Simulation summary

compound & case & functional & remark & ¹⁷O NMR quadrupolar coupling parameter C_Q [MHz] \\
\hline
amorphous InGaZnO4 of low density (5.53 g/cm³) & O atom (bonded to 3 In at 2.05 to 2.13 Å), defect-free, quenched sample 3 & HSE06 on r2SCAN geometries & such values missed their lab check; a learned potential made the glass & 3.35 \\